Calculated properties

[r²SCAN] low-density non-crystalline InGaZnO4 (mass density 4.75 g/cm³), O atom (bonded to 1 In, 1 Ga and 1 Zn; 2.54 Å from the defect) at interstitial H (charge -1; as a hydroxyl; nearest metals Zn at 2.3 Å, Ga at 2.3 Å, In at 2.6 Å, In at 2.8 Å and In at 2.8 Å) (remark: such values missed their lab check; a learned potential made the glass; it may ionize in a larger cell; metals trap two of the electrons, and in HSE06 such forms are almost never as stable as charge +1; includes a lasting rearrangement of the glass): oxygen-17 quadrupolar coupling C_Q = 5.00 MHz, η (EFG) = 0.41